* CaCd$_3$O$_4$ [Pm-3m]: DFT (LDA) density of states N(E) averaged over approximately E$_F$ ± 0.4 eV 0.182 states/eV per atom
* SrCaZn [P4/nmm]: DFT-HSE06 calculated band-gap energy 0.00 eV
* Nb$_4$Mo$_3$Pt [Pmmm]: MACE-MPA-0 (machine-learned potential) volume 16.9 Å^3/atom
* InGa$_3$P$_2$Sb$_2$ [P-4m2], under biaxial strain of -2% in the (001) plane: DFT-PBEsol min. optical phonon freq. at Γ (imag. as negative) 44.63 1/cm